Computed values

Q: What does r2SCAN-D4/SMD//B3LYP-D4 give for Si–Si bond cleavage by aqueous NH2O⁻ at the (100)-like SiHF-Si edge site of the H-terminated Si10 cage cluster (3 further explicit waters, etchant at 1 mol/L, associative path) (remark: this method missed its lab check; no saddle was found, so a constrained structure stands in for it)?
A: The Gibbs energy of the first transition state relative to the separated reactants (Si-O forms, 25 °C) is 20.8 kJ/mol.

Task: estimate the ωB97M-V/C-PCM//B3LYP-D4 result for the aqueous cleavage of the Hf-O bond of Hf(OH)3-OSi(OH)3 (a cluster model of a silicate of Hf) by HCl (3 further explicit waters, etchant at 1 mol/L, its parts already together, a path on which the metal first binds the new group) (remark: this method missed its lab check; includes the metal's uptake of water; the metal may hold too few waters; forms with a further bridge, which can be much lower, were left out).
Answer: Gibbs energy of the first transition state relative to the separated reactants (Hf-Cl forms, 25 °C) -82.3 kJ/mol and Gibbs energy of the third transition state relative to the separated reactants (Hf-O breaks, 25 °C) -45.3 kJ/mol

Task: estimate the ωB97M-V/C-PCM//B3LYP-D4 result for the aqueous cleavage of the Si-O bond of Si(C(CH3)3)(OH)2-OSiH3 (a cluster model of a low-k film or a silane's monolayer) by water (helped by H3PO4) (3 further explicit waters, etchant at 1 mol/L, associative path) (remark: this method missed its lab check; in ωB97M-V/SMD it lies below a neighboring minimum, so is no barrier from that side).
Answer: Gibbs energy of the first transition state relative to the separated reactants (Si-O forms and 2 H transfers, 25 °C) 114.2 kJ/mol

Task: estimate the ωB97M-V/C-PCM//B3LYP-D4 result for H3PO4-mediated Zr–O bond scission in the ZrO2 model cluster Zr(OH)3-OZr(OH)3 in water (1 further explicit water, etchant at 1 mol/L, a path on which the metal first binds the new group) (remark: this method missed its lab check; in ωB97M-V/SMD it lies below a neighboring minimum, so is no barrier from that side; includes the metal's uptake of water; the metal may hold too few waters; forms with a further bridge, which can be much lower, were left out).
Answer: Gibbs energy of the first transition state relative to the separated reactants (Zr-O forms, 25 °C) -52.8 kJ/mol

Task: estimate the r2SCAN-D4/SMD//B3LYP-D4 result for NH3-assisted hydrolysis of the Si–N bond in the SiCN cluster model Si(CH3)(NH2)2-NHSiH3 in aqueous solution (3 further explicit waters, etchant at 1 mol/L, associative path) (remark: this method missed its lab check; in ωB97M-V/SMD it lies below a neighboring minimum, so is no barrier from that side).
Answer: Gibbs energy of the first transition state relative to the separated reactants (Si-O forms and H transfer, 25 °C) 61.6 kJ/mol, Gibbs energy of the second transition state relative to the separated reactants (H transfer, 25 °C) 58.7 kJ/mol, Gibbs energy of the third transition state relative to the separated reactants (H transfer, 25 °C) 28.8 kJ/mol, Gibbs energy of the fourth transition state relative to the separated reactants (H transfer, 25 °C) 23.6 kJ/mol and Gibbs energy of the fifth transition state relative to the separated reactants (Si-N breaks, 25 °C) 17.2 kJ/mol

Task: estimate the r2SCAN-D4/SMD//B3LYP-D4 result for H3PO4-induced rupture of the Si-O linkage in the Si(C6H5)(OH)2-OSiH3 cluster (a model of a low-k film or a silane monolayer) in aqueous solution (3 further explicit waters, etchant at 1 mol/L, associative path) (remark: this method missed its lab check; in ωB97M-V/SMD it lies below a neighboring minimum, so is no barrier from that side).
Answer: Gibbs energy of the first transition state relative to the separated reactants (Si-O forms, 25 °C) 50.2 kJ/mol

Task: estimate the LC-ωPBE-D3(BJ)/SMD//B3LYP-D4 result for Sn-O bond breaking by F⁻(aq) in SnO2 modeled as a Sn(OH)F2-OSn(OH)3 cluster (3 further explicit waters, etchant at 1 mol/L, a path on which the metal first binds the new group) (remark: this method missed its lab check; the vibrations don't confirm a saddle; includes the metal's uptake of water; the metal may hold too few waters; forms with a further bridge, which can be much lower, were left out).
Answer: Gibbs energy of the first transition state relative to the separated reactants (Sn-F forms and H transfer, 25 °C) -95.0 kJ/mol

Q: What does LC-ωPBE-D3(BJ)/SMD//B3LYP-D4 give for Ge–Ge scission by F⁻ in aqueous media (germanium modeled as the GeH2(GeH3)–GeH3 cluster) (1 further explicit water, etchant at 1 mol/L, direct path with no adduct) (remark: this method missed its lab check; no saddle was found, so a constrained structure stands in for it; in ωB97M-V/SMD it lies below a neighboring minimum, so is no barrier from that side; with so few waters the separated reactants lie too high, so the etchant seems too reactive)?
A: The Gibbs energy of the first transition state relative to the separated reactants (Ge-F forms and Ge-Ge breaks, 25 °C) is 116.2 kJ/mol.